First-principles data

With r²SCAN+rVV10, we obtain for cubic ZnS(110) covered by GaP(110) an ideal work of separation (W_sep) of 1.67 J/m2, a shortest interfacial contact distance of 2.32 Å and an interface dipole of 0.0397 eV. With r²SCAN+rVV10, we obtain for MoSe2(0001) covered by FeRh(110) (remark: this method failed a lab check: work of separation) an ideal work of separation (W_sep) of 1.04 J/m2. With r²SCAN with hybrid band edges, we obtain for amorphous P0.7Hf0.3O2.35 on GaN (remark: a learned potential made the glass; this method failed a lab check: barrier for electrons) a conduction band discontinuity (P0.7Hf0.3O2.35 minus GaN) of 3.94 eV. With r²SCAN+rVV10, we obtain for CaZrO3(100) covered by Co2MnSi(110) (remark: this method failed a lab check: work of separation) an ideal work of separation (W_sep) of 1.59 J/m2.